First-principles data

YLiTe2 (space group P-421m, tetragonal) was studied in r2SCAN+rVV10, where its calculated band gap Eg equals 1.36 eV.

ScAs (space group F-43m) was studied in hybrid DFT (HSE06), where its calculated minimum direct energy gap equals 2.35 eV and its volumetric mass density equals 3.51 g/cm3.

Within r2SCAN+rVV10, CdKCs2Cl5 (space group Pmc21, orthorhombic) is found to have a volumetric mass density of 3.25 g/cm3 and an atomisation energy per atom of 3.18 eV atom⁻¹.

Os3Zr4 (space group I4/mmm, tetragonal) (without spin polarization) was studied in DFT (r2SCAN), where its cell volume per atom equals 18.2 A^3/atom.

Mn5Ni5H (space group C2/m) was studied in DFT (r2SCAN), where its net spin moment equals 2.13 μB per atom.

Within DFT (r2SCAN), AgCsH2 (space group I-42d, tetragonal) is found to have an ion-clamped dielectric constant (r²SCAN) of 4.99.

Within DFT (PBEsol), cobalt monoboride (space group Pnma, orthorhombic) is found to have a net spin moment of 0.00 μB per atom.

Within r2SCAN+rVV10, PbTaO4 (space group P-1) is found to have a volumetric mass density of 9.42 g/cm3, an E_hull (compound itself excluded from the hull) of 47 meV/atom and an atomisation energy per atom of 6.12 eV atom⁻¹.

calcium chloride iodide (space group R-3m, rhombohedral) was studied in hybrid DFT (HSE06), where its calculated minimum direct energy gap equals 5.43 eV.

iron(II) molybdate (space group Cmmm, orthorhombic) was studied in r2SCAN+U, where its net spin moment equals 0.00 μB per atom.

PrFeO3 (space group I4/mmm) was studied in DFT (r2SCAN) (remark: 4f moments left out), where its maximum local magnetic moment equals 3.78 Bohr magnetons, its saturation magnetisation μ_0M_s equals 0.00 T and its energy of the lowest non-ferromagnetic order relative to the ferromagnetic state equals -332 meV per magnetic atom. In experiments on PrFeO3 (Pnma), the saturation magnetisation is 0.0071 T (weak ferromagnetism of canted antiferromagnet).

Within r2SCAN+U+rVV10, CrCs2Br4 (space group Cmce, orthorhombic) (remark: the magnetic order is undecided) is found to have a maximum local magnetic moment of 3.60 Bohr magnetons, a saturation magnetisation μ_0M_s of 0.18 T and an energy of the lowest non-ferromagnetic order relative to the ferromagnetic state of 0.0 meV per magnetic atom.

LuNiGe (space group Pnma) was studied in DFT (r2SCAN), where its net spin moment equals 0.00 μB per atom.

Within DFT (r2SCAN), Be3Sc2GdSi3 (space group P-6m2, hexagonal) is found to have a bulk modulus K of 100 GPa.

V2MgF6 (space group P21, monoclinic) was studied in r2SCAN+U, where its volumetric mass density equals 3.70 g/cm3.

CaRbAs (space group P4/nmm, tetragonal) was studied in DFT (PBE), where its net spin moment equals 0.00 μB per atom.

Within DFT (r2SCAN), Be3V2Ge (space group P63/mmc, hexagonal) (without spin polarization) is found to have a cell volume per atom of 10.5 A^3/atom.

Within DFT (r2SCAN), Li2PtAs2 (space group P-3m1) is found to have a formation enthalpy of -0.52 eV atom⁻¹.

Within r2SCAN+U, VAl2F9 (space group P-3m1, trigonal) (remark: the magnetic order is undecided) is found to have a net spin moment of 0.17 μB per atom.

Within r2SCAN+rVV10, RhLu3O6 (space group R3, rhombohedral) is found to have a formation enthalpy of -3.09 eV atom⁻¹.

Within r2SCAN+rVV10, SnCu (space group P-6m2, hexagonal) is found to have a volumetric mass density of 7.60 g/cm3, an E_hull (compound itself excluded from the hull) of 246 meV/atom, an atomisation energy per atom of 3.57 eV atom⁻¹ and a D(EF) of 0.42 per eV per atom.

ZrCaSe2 (space group P63/mmc, hexagonal) was studied in hybrid DFT (HSE06), where its formation enthalpy equals -1.73 eV atom⁻¹.

Within hybrid DFT (HSE06), Ba2Cu(PO4)2 (space group C2/m) is found to have a maximum local magnetic moment of 0.76 Bohr magnetons, a saturation magnetisation μ_0M_s of 0.00 T and an energy of the lowest non-ferromagnetic order relative to the ferromagnetic state of -7 meV per magnetic atom.

Within DFT (r2SCAN), NiBe2 (space group I4/mmm) is found to have a maximum local magnetic moment of 0.36 Bohr magnetons, a saturation magnetisation μ_0M_s of 0.16 T, a modulus of the electron spin polarization P(EF) of 14 % and an energy of the lowest non-ferromagnetic order relative to the ferromagnetic state of 4.5 meV per magnetic atom.